Calculated properties

HSE run on Si DB with three O nearest neighbours near the Si(001)/SiO2 interface (model #4), 3.8 Å into the amorphous SiO2 from interface 1 (remark: one site in one model; shallow levels aren't counted) finished: thermodynamically stable charge state across the entire band gap of Si = 1 e